Compound	Symmetry	Functional	Density of states within about 0.2 eV of the Fermi level [states/eV per atom]	Mean Fermi velocity [10⁵ m/s]
breithauptite (NiSb)	P63/mmc	PBE	0.573	6.121